Task: estimate the DFT-r2SCAN result for a neutral Al interstitial in Mn2Al3Si2 (Cm) (35-atom cell, from the pure elements).
Answer: formation energy 0.41 eV

Q: What does DFT-HSE06 give for a neutral Y vacancy (13-fold site) in Y5Ru4Ga (P4/mmm) (40-atom cell, from the pure elements) (remark: doubtful: it includes the strain energy of another functional's geometry)?
A: The formation energy is 3.65 eV.

Task: estimate the DFT-PBEsol result for a neutral Ni-on-Y antisite (Ni_Y) (site 1 of 2) in NiYP (P63/mmc) (36-atom cell, from the pure elements).
Answer: formation energy 4.13 eV

Q: What does PET-OMat-S+D3(BJ) (machine-learned potential) give for neutral Li in an interstitial position (Li_i) in Cd3Mg2Se2Te3 (Cm) (30-atom cell, from the pure elements)?
A: The formation energy is -0.47 eV.

Task: estimate the DFT-HSE06 result for a neutral Ir-on-Al antisite (Ir_Al) in Al3IrMg2 (P63/mmc) (36-atom cell, from the pure elements) (remark: doubtful: it includes the strain energy of another functional's geometry).
Answer: formation energy -1.03 eV

Task: estimate the PET-OMat-S (machine-learned potential) result for a neutral Al-on-Sc antisite (Al_Sc) (site 3 of 3) in Al2InSc3N6 (Cm) (36-atom cell, from the pure elements).
Answer: formation energy 1.93 eV

Q: What does SOGGA11 give for a neutral Cu-on-Al antisite (Cu_Al) in AlCuTi (P-6m2) (36-atom cell, from the pure elements) (remark: doubtful: it includes the strain energy of another functional's geometry)?
A: The formation energy is 0.90 eV.

Q: What does DFT-PBEsol give for neutral H in an interstitial position (H_i) in Zr7C2N5 (C2/m) (42-atom cell, from the pure elements)?
A: The formation energy is 0.94 eV.

Task: estimate the PET-OMat-S (machine-learned potential) result for a neutral Zr vacancy (V_Zr) (next to 3 Mg, 12 Ni and 1 Zr) in Ni8Zr3Mg (Cm) (36-atom cell, from the pure elements).
Answer: formation energy 1.87 eV

Task: estimate the DFT (LDA) result for a neutral H self-interstitial (H_i) in Na5H4F (R-3m) (30-atom cell, from the pure elements) (remark: doubtful: it includes the strain energy of another functional's geometry).
Answer: formation energy 1.60 eV

Task: estimate the r²SCAN+D4 result for a neutral Rb-on-Cs antisite (Rb_Cs) in Ag3Rb2CsAs2 (R-3m) (32-atom cell, from the pure elements) (remark: doubtful: it includes the strain energy of another functional's geometry).
Answer: formation energy 0.19 eV

Q: What does MACE-MPA-0 (machine-learned potential) give for a neutral Hf vacancy (next to 3 S, 1 Se and 2 Te) in Hf4S5Se2Te (Cm) (24-atom cell, from the pure elements) (remark: doubtful: it includes the strain energy of another functional's geometry)?
A: The formation energy is 4.61 eV.

Task: estimate the optB86b-vdW result for a neutral O interstitial in SrCa2Pt (Pnma) (32-atom cell, from the pure elements) (remark: doubtful: it includes the strain energy of another functional's geometry).
Answer: formation energy -5.51 eV

Task: estimate the DFT-PBEsol result for a neutral Mo-on-vanadium antisite (Mo_V) (next to 8 Mo and 6 V) in PdMo2V3 (P4/mmm) (24-atom cell, from the pure elements).
Answer: formation energy 0.28 eV

Task: estimate the DFT-HSE06 result for a neutral Sn-on-Cu antisite (Sn_Cu) in SnZn8Cu4 (C2/m) (26-atom cell, from the pure elements) (remark: doubtful: it includes the strain energy of another functional's geometry).
Answer: formation energy 2.09 eV

Q: What does PET-OMat-S (machine-learned potential) give for a neutral Al-on-Ni antisite (Al_Ni) in AlNiTi2 (I4/mmm) (32-atom cell, from the pure elements)?
A: The formation energy is 0.64 eV.

Q: What does DFT-r2SCAN give for neutral H in an interstitial position (H_i) in MgCaSr14 (P4/mmm) (32-atom cell, from the pure elements)?
A: The formation energy is -0.88 eV.

Task: estimate the DFT-PBEsol result for neutral H in an interstitial position (H_i) in SnCa2S4 (Pbam) (28-atom cell, from the pure elements).
Answer: formation energy 0.53 eV

Task: estimate the DFT-PBEsol result for a neutral Xe interstitial in FeCo2Al4 (I4/mmm) (28-atom cell, from the pure elements).
Answer: formation energy 6.73 eV

Q: What does SevenNet-l3i5 (machine-learned potential) give for neutral Li in an interstitial position (Li_i) in InKP (C2/m) (36-atom cell, from the pure elements)?
A: The formation energy is 0.27 eV.

Task: estimate the DFT-r2SCAN result for a neutral Nb-on-Au antisite in NbCo4Au (F-43m) (24-atom cell, from the pure elements).
Answer: formation energy -0.58 eV

Task: estimate the rev-vdW-DF2 result for a neutral Ga-on-Nb antisite (Ga_Nb) in GaZn2Nb (P4/mmm) (32-atom cell, from the pure elements) (remark: doubtful: it includes the strain energy of another functional's geometry).
Answer: formation energy 2.28 eV

Task: estimate the MACE-MPA-0 (machine-learned potential) result for a neutral Zn vacancy (V_Zn) in Zn3Pt2Sc (P6/mmm) (36-atom cell, from the pure elements).
Answer: formation energy 1.02 eV

Q: What does DFT-HSE06 give for a neutral Cu vacancy (V_Cu) in In2Cu4TiMg (P4/mmm) (32-atom cell, from the pure elements) (remark: doubtful: it includes the strain energy of another functional's geometry)?
A: The formation energy is 0.50 eV.

Task: estimate the r²SCAN+D4 result for a neutral K vacancy (V_K) (site 2 of 2) in K2S2O5 (P21/m) (36-atom cell, from the pure elements) (remark: doubtful: it includes the strain energy of another functional's geometry).
Answer: formation energy 4.54 eV

Task: estimate the DFT-PBEsol result for a neutral La vacancy (V_La) (site 2 of 5) in Al3AgLa12 (P4/mmm) (32-atom cell, from the pure elements) (remark: doubtful: the cell's symmetry or starting geometry may have kept it from a lower structure).
Answer: formation energy 1.38 eV

Q: What does DFT-HSE06 give for a neutral Cr vacancy (V_Cr) in CrNb3 (Fm-3m) (32-atom cell, Nb-rich) (remark: doubtful: it includes the strain energy of another functional's geometry)?
A: The formation energy is 3.44 eV.

Q: What does r²SCAN+rVV10 give for a neutral Ni vacancy (V_Ni) (12-fold site) in Ni9CeSi2 (I41/amd) (24-atom cell, from the pure elements) (remark: doubtful: it includes the strain energy of another functional's geometry)?
A: The formation energy is 1.84 eV.

Q: What does DFT (LDA) give for a neutral O vacancy (V_O) in Al4CN2O (I-42m) (40-atom cell, from the pure elements) (remark: doubtful: it includes the strain energy of another functional's geometry)?
A: The formation energy is 6.93 eV.

Q: What does PET-OMAD-S (machine-learned potential) give for a neutral Au vacancy (V_Au) (site 1 of 2) in BiAu3Sr2 (Fmmm) (36-atom cell, from the pure elements)?
A: The formation energy is 0.84 eV.

Task: estimate the DFT-r2SCAN result for a neutral O vacancy in BiSO (I4/mmm) (30-atom cell, from the pure elements).
Answer: formation energy 3.61 eV

Q: What does r²SCAN+rVV10 give for neutral O in an interstitial position (O_i) in Al6CuRu5 (Immm) (24-atom cell, from the pure elements)?
A: The formation energy is -0.81 eV.